DFT results

Crystal; Space group; Method; Formation energy [eV/atom]
tetragonal BaSrPF; P4/nmm; PET-MAD-S 1.6 (machine-learned potential); -2.3